r²SCAN+rVV10 predicts that Cs5Au2HCl [Cmcm] has a field gradient Vzz (H) of 0.10 ×10²¹ V/m², a field gradient's asymmetry (H) of 0.05, a quadrupole coupling size (H) of 0.0067 MHz, a highest NQR line (H) of 0.0051 MHz, a field gradient Vzz (Cl) of -0.88 ×10²¹ V/m² and a field gradient's asymmetry (Cl) of 0.00.
r²SCAN predicts that rhombohedral IrCa4O6 [No. 167] has a field gradient Vzz (O) of 8.76 ×10²¹ V/m², a field gradient's asymmetry (O) of 0.14, a quadrupole coupling size (O) of 5.42 MHz and a highest NQR line (O) of 1.62 MHz.
r²SCAN+rVV10 predicts that monoclinic TeO3 [No. 12] has a field gradient Vzz (Te) of 5.82 ×10²¹ V/m² and a field gradient's asymmetry (Te) of 0.09.
r²SCAN+U gives orthorhombic CrK2OF5 [No. 63] a field gradient Vzz (K) of -0.45 ×10²¹ V/m², a field gradient's asymmetry (K) of 0.86, a quadrupole coupling size (K) of 0.656 MHz, a highest NQR line (K) of 0.366 MHz, a field gradient Vzz (Cr) of -0.84 ×10²¹ V/m² and a field gradient's asymmetry (Cr) of 0.95.
r²SCAN predicts that orthorhombic ordered LaIn0.5Ga1.5 [No. 69] has a field gradient Vzz (In) of -2.38 ×10²¹ V/m², a field gradient's asymmetry (In) of 0.13, a quadrupole coupling size (In) of 44.3 MHz and a highest NQR line (In) of 7.38 MHz.
r²SCAN gives rhombohedral Sc2PSe [No. 166] a field gradient Vzz (Sc) of 0.21 ×10²¹ V/m², a field gradient's asymmetry (Sc) of 0.00, a quadrupole coupling size (Sc) of 1.10 MHz, a highest NQR line (Sc) of 0.235 MHz, a field gradient Vzz (P) of 0.10 ×10²¹ V/m² and a field gradient's asymmetry (P) of 0.00.
r²SCAN predicts that hexagonal Ag2Y2GeSi [No. 187] has a field gradient Vzz (Si) of -0.80 ×10²¹ V/m² and a field gradient's asymmetry (Si) of 0.00.
r²SCAN predicts that Y2Sc3Sn2 [C2/m] has a field gradient Vzz (Y) of 2.78 ×10²¹ V/m², a field gradient's asymmetry (Y) of 0.16, a field gradient Vzz (Sn) of 6.67 ×10²¹ V/m² and a field gradient's asymmetry (Sn) of 0.94.
r²SCAN predicts that tetragonal Au6Pd [No. 123] has a field gradient Vzz (Pd) of 0.72 ×10²¹ V/m², a field gradient's asymmetry (Pd) of 0.00, a quadrupole coupling size (Pd) of 11.4 MHz and a highest NQR line (Pd) of 3.43 MHz.
r²SCAN+rVV10 predicts that monoclinic K3BP2 [No. 15] has a field gradient Vzz (B) of -2.92 ×10²¹ V/m², a field gradient's asymmetry (B) of 0.00, a quadrupole coupling size (B) of 2.86 MHz, a highest NQR line (B) of 1.43 MHz, a field gradient Vzz (P) of -2.09 ×10²¹ V/m² and a field gradient's asymmetry (P) of 0.06.
r²SCAN+rVV10 predicts that monoclinic ZnAgCsCl4 [No. 11] has a field gradient Vzz (Cs) of -1.62 ×10²¹ V/m², a field gradient's asymmetry (Cs) of 0.47, a quadrupole coupling size (Cs) of 0.134 MHz, a highest NQR line (Cs) of 0.028 MHz, a field gradient Vzz (Ag) of -2.47 ×10²¹ V/m² and a field gradient's asymmetry (Ag) of 0.60.
r²SCAN gives MoCo2Zn2 [Cmmm] a field gradient Vzz (Mo) of 2.05 ×10²¹ V/m², a field gradient's asymmetry (Mo) of 0.42, a quadrupole coupling size (Mo) of 1.09 MHz, a highest NQR line (Mo) of 0.317 MHz, a field gradient Vzz (Co) of 2.35 ×10²¹ V/m² and a field gradient's asymmetry (Co) of 0.14.
r²SCAN+rVV10 gives tetragonal LaSbOTe2 [No. 129] a field gradient Vzz (La) of 12.4 ×10²¹ V/m², a field gradient's asymmetry (La) of 0.00, a quadrupole coupling size (La) of 61.8 MHz, a highest NQR line (La) of 13.2 MHz, a field gradient Vzz (Sb) of -5.60 ×10²¹ V/m² and a field gradient's asymmetry (Sb) of 0.00.
r²SCAN predicts that monoclinic MgAl2P3O12 [No. 9] has a field gradient Vzz (Mg) of 1.46 ×10²¹ V/m², a field gradient's asymmetry (Mg) of 0.74, a quadrupole coupling size (Mg) of 7.00 MHz and a highest NQR line (Mg) of 1.93 MHz.
r²SCAN predicts that monoclinic Sc2YK3S6 [No. 12] has a field gradient Vzz (Y) of 2.68 ×10²¹ V/m², a field gradient's asymmetry (Y) of 0.02, a field gradient Vzz (Sc) of 0.48 ×10²¹ V/m², a field gradient's asymmetry (Sc) of 0.05, a quadrupole coupling size (Sc) of 2.56 MHz and a highest NQR line (Sc) of 0.548 MHz.
r²SCAN gives AgBSe2 [I-42d] a field gradient Vzz (Ag) of 9.89 ×10²¹ V/m², a field gradient's asymmetry (Ag) of 0.00, a field gradient Vzz (B) of 0.091 ×10²¹ V/m², a field gradient's asymmetry (B) of 0.00, a quadrupole coupling size (B) of 0.089 MHz and a highest NQR line (B) of 0.045 MHz.
r²SCAN+U gives hexagonal ZrMn2Ba3O9 [No. 194] a field gradient Vzz (Mn) of -0.69 ×10²¹ V/m², a field gradient's asymmetry (Mn) of 0.00, a quadrupole coupling size (Mn) of 5.53 MHz, a highest NQR line (Mn) of 1.66 MHz, a field gradient Vzz (Zr) of 1.74 ×10²¹ V/m² and a field gradient's asymmetry (Zr) of 0.00.
r²SCAN+U predicts that tetragonal V2InCs2F7 [No. 139] has a field gradient Vzz (Cs) of 2.25 ×10²¹ V/m², a field gradient's asymmetry (Cs) of 0.00, a quadrupole coupling size (Cs) of 0.186 MHz, a highest NQR line (Cs) of 0.040 MHz, a field gradient Vzz (In) of 0.176 ×10²¹ V/m² and a field gradient's asymmetry (In) of 0.00.
r²SCAN+rVV10 predicts that orthorhombic LuTeCl [No. 59] has a field gradient Vzz (Lu) of -6.67 ×10²¹ V/m², a field gradient's asymmetry (Lu) of 0.94, a quadrupole coupling size (Lu) of 563 MHz, a highest NQR line (Lu) of 109 MHz, a field gradient Vzz (Te) of 6.25 ×10²¹ V/m² and a field gradient's asymmetry (Te) of 0.17.
r²SCAN gives rhombohedral Ir3GdRa4O12 [No. 166] a field gradient Vzz (Gd) of 2.07 ×10²¹ V/m², a field gradient's asymmetry (Gd) of 0.01, a quadrupole coupling size (Gd) of 63.4 MHz and a highest NQR line (Gd) of 31.7 MHz.
r²SCAN gives Sr2YTaO6 [I4/m] a field gradient Vzz (Ta) of 1.30 ×10²¹ V/m², a field gradient's asymmetry (Ta) of 0.00, a quadrupole coupling size (Ta) of 99.4 MHz and a highest NQR line (Ta) of 21.3 MHz.
r²SCAN+rVV10 predicts that tetragonal Fr2PCl5 [No. 107] has a field gradient Vzz (Fr) of 7.01 ×10²¹ V/m², a field gradient's asymmetry (Fr) of 0.66, a field gradient Vzz (P) of -5.01 ×10²¹ V/m² and a field gradient's asymmetry (P) of 0.00.
r²SCAN predicts that orthorhombic Au2Ni2La5 [No. 64] has a field gradient Vzz (Ni) of -6.78 ×10²¹ V/m², a field gradient's asymmetry (Ni) of 0.79, a quadrupole coupling size (Ni) of 26.6 MHz and a highest NQR line (Ni) of 14.6 MHz.
r²SCAN+rVV10 predicts that monoclinic Cu(C4H4N2)(SCN) [No. 4] has a field gradient Vzz (Cu) of -6.09 ×10²¹ V/m², a field gradient's asymmetry (Cu) of 0.85, a quadrupole coupling size (Cu) of 32.4 MHz, a highest NQR line (Cu) of 18.0 MHz, a field gradient Vzz (S) of 21.3 ×10²¹ V/m² and a field gradient's asymmetry (S) of 0.13.